Calculated properties

crystal, symmetry, theory, result
arsenic anhydride, No. 19, r2SCAN, computed energy gap 2.51 eV
MgH6F8, No. 147, r2SCAN+rVV10, density 2.10 g/cc; energy relative to the most stable decomposition products 12 meV atom⁻¹; atomization energy per atom 3.63 eV atom⁻¹
LuAl, Cmcm, PBE, density 7.41 g/cc; energy relative to the most stable decomposition products 28 meV atom⁻¹; atomization energy per atom 4.17 eV atom⁻¹; density of states at the Fermi energy 1.10 per eV per atom
Hg3FeSe4, No. 160, r2SCAN, E_form -0.24 eV atom⁻¹